Simulation summary

Crystal  System  Theory  Remark  Integrated IR absorption intensity per cell, polarised along the surface normal [km/mol]
amorphous SiO2 slab bearing 4.1 OH per square nanometer of surface  band of the N-C stretch of CH3 bonded to N (mixed with the N-C stretch of CH2 bonded to C and N; the highest in wavenumber of 3 such; one mode per cell) at the reacting site after the step O-H* + Hf(NEtMe)4 → O-Hf(NEtMe)3* + HNEtMe, in-plane cell area of 1.5 nm²  rev-vdW-DF2  not checked against measurements; one small patch, and a learned potential made the glass; the product may have lower forms  16
amorphous InGaZnO4 slab bearing 6.9 OH per square nanometer of surface  band of the O-H stretch of hydrogen-bonded OH bonded to two Zn (mixed with the O-H stretch of hydrogen-bonded OH bonded to In and Zn; one mode per cell) at the reacting site before the step O-H* + O-SiH2(NEt2)* → (O)2SiH2* + HNEt2 (earlier: SiH2(NEt2)2 binds at O-H and loses NEt2 as HNEt2), in-plane cell area of 1.2 nm²  r2SCAN+rVV10  not checked against measurements; one small patch, and a learned potential made the glass  22